Computed values

PET-OMat-S (machine-learned potential) predicts that tetragonal Ge₄SSe₂Te (P4/mmm, #123) (remark: without LO-TO splitting) has a highest optical phonon frequency at Γ of 179 cm-1. HSE06+D3 predicts that triclinic Al₂I₂SSe (P1̄, #2) (remark: without LO-TO splitting) has a highest optical phonon frequency at Γ of 461 cm-1. MACE-MPA-0 (machine-learned potential) predicts that trigonal C₆Mo₃Si₂Ti (P3m1, #156) (+1.5% [0001] uniaxial strain) (remark: without LO-TO splitting) has a highest optical phonon frequency at Γ of 651 cm-1. PBEsol gives rhombohedral Na₃SbTe₃ (R3m, #160) (remark: without LO-TO splitting) a highest optical phonon frequency at Γ of 175 cm-1. r2SCAN predicts that ScTiZr6Cu4 (I4mm) (+2.4% biaxial strain in the (001) plane) (remark: without LO-TO splitting) has a highest optical phonon frequency at Γ of 242 cm-1. PBEsol predicts that cubic IrRh₃ (Pm3̄m, #221) (-1.5% [001] uniaxial strain) (remark: without LO-TO splitting) has a highest optical phonon frequency at Γ of 241 cm-1. PET-OMat-S (machine-learned potential) predicts that tetragonal Cu₄LaZn₂ (I4/mmm, #139) (remark: without LO-TO splitting) has a highest optical phonon frequency at Γ of 233 cm-1. HSE06 gives orthorhombic AgNb₄Pd (Cmmm, #65) (remark: without LO-TO splitting) a highest optical phonon frequency at Γ of 264 cm-1. r2SCAN gives Hg4SSe2Te (I-42m) (remark: without LO-TO splitting) a highest optical phonon frequency at Γ of 235 cm-1. r2SCAN predicts that trigonal Al₃NP₂ (P3m1, #156) (-2% biaxial strain parallel to (0001)) (remark: without LO-TO splitting) has a highest optical phonon frequency at Γ of 695 cm-1. r2SCAN+D3(BJ) predicts that uzonite (tetraarsenic pentasulfide) (under an applied pressure of 4 GPa) (remark: without LO-TO splitting) has a highest optical phonon frequency at Γ of 395 cm-1. r2SCAN predicts that LaYCu2S4 (P-3m1) (-0.75% biaxial strain in the (11-20) plane) (remark: without LO-TO splitting) has a highest optical phonon frequency at Γ of 442 cm-1.